NaLaSe2 (R-3m), (11-20) surface, 13.0 Å film | DFT-r2SCAN | ionization potential 4.72 eV
(010) rhombohedral AsCsPb surface (#160), d_slab = 10.9 Å | r²SCAN+rVV10 | ionization potential 3.22 eV